DFT results

Ni3Cu3InBi (#6), +1% biaxial strain parallel to (001), zero out-of-plane strain
functional: DFT (LDA)
computed energy gap: 0.00 eV

WMoTe4 (P-6m2), -0.5% biaxial strain in the (0001) plane
functional: HSE06@PBE
computed energy gap: 1.11 eV

GaBAs2 (#160), at p = 6 GPa
functional: HSE06@PBE
computed energy gap: 0.80 eV

CdCl2-type nickelous chloride, (0001) biaxial strain, ε = +1%
functional: DFT-HSE06
computed energy gap: 4.08 eV
measured: unstrained NiCl2 (R-3m): band gap = 4.7 eV

Cs2NaBiI6 (Fm-3m), -0.75% biaxial strain in the (111) plane
functional: HSE06@PBE
computed energy gap: 2.97 eV

InNa3S2 (#47)
functional: HSEsol
computed energy gap: 0.00 eV

PbSi4C5 (#119)
functional: PBE0
computed energy gap: 2.39 eV

Ta3Nb3Si4 (#38), (001) biaxial strain, ε = +0.8%
functional: DFT-PBEsol
computed energy gap: 0.00 eV

SrNbO2Se (#123), at p = 15 GPa
functional: AM05
computed energy gap: 0.00 eV

Al2PAs (#115), in the Ga2PAs lattice
functional: RPBE+D3+SOC
computed energy gap: 1.25 eV

ZrPd4AuZn2 (#166), at p = 2.5 GPa
functional: DFT-PBE
computed energy gap: 0.00 eV

Si3H (P-3m1), -1% biaxial strain in the (0001) plane
functional: PBEsol0
computed energy gap: 2.21 eV

ZnSnN2 (R-3m), on the lattice of ZnGeN2
functional: HSE06@PBE
computed energy gap: 2.78 eV

Ge2SiN4 (P21/m)
functional: PBE0
computed energy gap: 4.82 eV

InGaAlP3 (#44)
functional: GW (G₀W₀@PBE)
computed energy gap: 2.15 eV

TiZrMoSi6 (#3)
functional: DFT (LDA)
computed energy gap: 0.00 eV

stannite Cu2CdSnSe4 (I-42m), at 2 GPa
functional: mBJ
computed energy gap: 0.35 eV
measured: Cu2CdSnSe4 (stannite, I-42m) at ambient pressure: band gap = 0.94 eV (300 K, direct, average or recommended value)

TiSSe, 2D sheet, εyy = +2.4%, other strain components zero, y in-plane and ⊥ shortest lattice vector
functional: revPBE
computed energy gap: 0.00 eV

GaAlNP (#156), (0001) biaxial strain, ε = +1%
functional: DFT-PBE
computed energy gap: 0.00 eV

Ta2NbGe3Si3 (#5), +1.5% [100] uniaxial strain
functional: MS2
computed energy gap: 0.00 eV

MnRuP2 (P21/m)
functional: rev-vdW-DF2
computed energy gap: 0.00 eV

GeSi2N4 (#6)
functional: DFT-PBE
computed energy gap: 3.76 eV

Co2RhNiP2 (#189)
functional: DFT-PBE
computed energy gap: 0.00 eV

Mg3S2Se (#119)
functional: DFT (LDA)
computed energy gap: 2.75 eV